Calculated properties

r2SCAN predicts that the EuPt2Si2(1 0 1) surface in I4/mmm, no. 139 has a surface energy of 1.2 J/m².
r²SCAN+rVV10 predicts that the tricesium arsenide(10-12) surface in P63cm, no. 185 (remark: may be polar) has a surface energy of 0.3 J/m².
r²SCAN+rVV10 gives the Cs4Zr15C12O6(0001) surface in P-3, no. 147 a surface energy of 0.1 J/m².
r2SCAN gives the TiRu3(1 1 1) surface in Pm-3m, no. 221 a surface energy of 2.2 J/m².
r2SCAN predicts that the Re3B4(0001) surface in P-3m1, no. 164 has a surface energy of 3.4 J/m².
r2SCAN gives the (11-1) surface of Cu16Mg7PtSi8Se24S8 in Cm a surface energy of 0.5 J/m².
r2SCAN predicts that the V3W2Re2Os2Al(0 0 1) surface in I4/mmm, no. 139 has a surface energy of 3.3 J/m².
r2SCAN gives the (001) surface of SrB2C2 in I4/mcm (remark: may be polar) a surface energy of 1.8 J/m².
PBEsol gives the (001) surface of NbMo2O3 in P4/mmm a surface energy of 1.7 J/m².
r2SCAN predicts that the Cu3SeI2(0 3 1) surface in Imm2, no. 44 has a surface energy of 0.2 J/m².
r²SCAN+rVV10 predicts that the half-Heusler HfCoSb(1 1 0) surface (NSP calculation) has a surface energy of 2.2 J/m².
r2SCAN predicts that the Hf2TiO6(0 0 1) surface in P212121, no. 19 has a surface energy of 1.0 J/m².